First-principles data

Crystal  Symmetry  Theory  Result
LiBa3Ti5Ta3O21  Cmc21  r²SCAN  mean free path above which phonons carry half of the heat at 300 K (Boltzmann transport, r²SCAN) 32.3 nm; four-phonon scattering rate of heat-carrying phonons normalized to their total rate at 300 K (Boltzmann equation, r2SCAN functional) 9.7 %
trigonal MoTeSe  P-3m1  r2SCAN+rVV10  mean free path above which phonons carry half of the heat at 300 K (Boltzmann transport, r²SCAN) 102.3 nm; isotopically pure average lattice thermal conductivity at 300 K (r2SCAN, BTE) 22.71 W m-1 K-1; four-phonon scattering rate of heat-carrying phonons normalized to their total rate at 300 K (Boltzmann equation, r2SCAN functional) 2.9 %
monoclinic Cd2Sn2Sb3As  C2  r2SCAN+rVV10  mean free path above which phonons carry half of the heat at 300 K (Boltzmann transport, r²SCAN) 153.7 nm; four-phonon scattering rate of heat-carrying phonons normalized to their total rate at 300 K (Boltzmann equation, r2SCAN functional) 18.3 %
orthorhombic Hf6PtC4  Cmcm  r2SCAN+rVV10  mean free path above which phonons carry half of the heat at 300 K (Boltzmann transport, r²SCAN) 51.1 nm; four-phonon scattering rate of heat-carrying phonons normalized to their total rate at 300 K (Boltzmann equation, r2SCAN functional) 4.8 %
orthorhombic CuHg2AlTe4  Pmn2_1  r²SCAN  mean free path above which phonons carry half of the heat at 300 K (Boltzmann transport, r²SCAN) 69.9 nm; isotopically pure average lattice thermal conductivity at 300 K (r2SCAN, BTE) 1.16 W m-1 K-1; four-phonon scattering rate of heat-carrying phonons normalized to their total rate at 300 K (Boltzmann equation, r2SCAN functional) 25.0 %
Sc2IrO6  P42/mnm  r²SCAN  mean free path above which phonons carry half of the heat at 300 K (Boltzmann transport, r²SCAN) 66.0 nm; four-phonon scattering rate of heat-carrying phonons normalized to their total rate at 300 K (Boltzmann equation, r2SCAN functional) 4.0 %
orthorhombic CrCoSi  Pnma  r²SCAN  mean free path above which phonons carry half of the heat at 300 K (Boltzmann transport, r²SCAN) 93.0 nm; four-phonon scattering rate of heat-carrying phonons normalized to their total rate at 300 K (Boltzmann equation, r2SCAN functional) 2.0 %; lattice thermal conductivity enhancement on isotopic purification at 300 K (r2SCAN) 1.02 %
monoclinic HfMoSb4  Cm  r²SCAN  mean free path above which phonons carry half of the heat at 300 K (Boltzmann transport, r²SCAN) 44.8 nm; four-phonon scattering rate of heat-carrying phonons normalized to their total rate at 300 K (Boltzmann equation, r2SCAN functional) 2.9 %